First-principles data

[HSE06 on r²SCAN geometries] hexagonal AlN [P6_3mc], hexagonal wurtzite, hydrostatic pressure held at 4 GPa, stretched along [2-1-10], other stresses kept at their hydrostatic values, stress and strain zeroed after pressurization (remark: not checked against measurements): ideal tensile strength (ITS) estimate at the critical strain from r2SCAN = 33.8 GPa